When a full inhibitor layer of 1-hexene (bound by BuCHCH2 → C6H11* + ½ H2) on bare Cu(111) surface (1.48 nm² cell, 2.7 molecules per nm²) is calculated with r²SCAN+rVV10 (remark: the full layer is unfavourable at 200 °C and 100 Pa), the mean surface-adsorbate C-Cu bond length is 2.12 angstrom, the average Bader partial charge of the largest surface-bound fragment of a molecule is -0.33 e and the inhibitor-induced change in the dipole moment of the cell, relative to the uninhibited surface, positive if its positive end points away from the surface is 1.14 e Å.